{"formula": "InGa2Al3As6", "sg": "P3m1", "xc": "PET-OMat-S (machine-learned potential)", "enthalpy of formation [eV atom⁻¹]": -0.37}
{"formula": "chalcopyrite BeSiN2", "xc": "HSE06", "calculated density [g/cm^3]": 3.269, "nearest-neighbor distance averaged over all atoms [Å]": 1.745, "a-axis lattice constant [Å]": 4.041, "c-axis lattice parameter [Å]": 8.104, "⟨dNN⟩ (Be site, 4-fold coordination) [Å]": 1.763, "measured": "BeSiN2 (wurtzite, P63mc): density 3.24 g/cm³ (X-ray density)"}
{"formula": "YSc3C2Te2", "sg": "P3m1", "xc": "r2SCAN", "resistivity ρ at 300 K [μΩ-cm]": 61.2}
{"formula": "B19′ TiPd", "xc": "LDA", "average DOS within approximately ±0.2 eV of the Fermi level [states/eV per atom]": 1.077, "mean Fermi velocity ⟨vF⟩ [10⁵ m/s]": 2.966}
{"formula": "Nb2VIr", "sg": "Ama2", "xc": "PBEsol", "longitudinal sound speed in the polycrystalline material [km/s]": 5.837, "polycrystalline transverse sound velocity [km/s]": 3.108, "Debye characteristic temperature from elastic data [K]": 413.7}
{"formula": "Ba4RhAsBrCl", "sg": "P2/m", "case": "[010] axis strained by +2%, remaining dimensions unchanged", "xc": "PBEsol", "lowest optical phonon frequency at Γ (imaginary shown as negative) [1/cm]": 30.70}
{"formula": "Sc3Si5", "sg": "P-62m", "xc": "PBEsol", "resistivity ρ at 300 K [μΩ-cm]": 34.8}
{"formula": "TiNb2B4", "sg": "Immm", "xc": "PET-OMAD-S (machine-learned potential)", "volume [Å³ per atom]": 10.0}
{"formula": "Na2CsNbO4", "sg": "I-42m", "case": "-1% equibiaxial strain in (001)", "xc": "r2SCAN+D3(BJ)", "remark": "without LO-TO splitting", "highest phonon wavenumber at q = 0 (without LO–TO splitting) [1/cm]": 817}
{"formula": "CuSi2P3", "sg": "Imm2", "xc": "LDA", "remark": "doubtful: it includes the strain energy of another functional's geometry", "enthalpy of formation [eV atom⁻¹]": -0.24}
{"formula": "LiScPtSi", "sg": "F-43m", "case": "+2% equibiaxial strain in (001)", "xc": "r2SCAN", "volume [Å³ per atom]": 15.0}
{"formula": "Cd3STe2", "sg": "Imm2", "xc": "r2SCAN", "calculated density [g/cm^3]": 5.465, "nearest-neighbor distance averaged over all atoms [Å]": 2.648, "a-axis lattice constant [Å]": 4.480, "cell parameter along the b axis [Å]": 13.46, "c-axis lattice parameter [Å]": 6.294, "⟨dNN⟩ (Cd site, 4-fold coordination) [Å]": 2.744}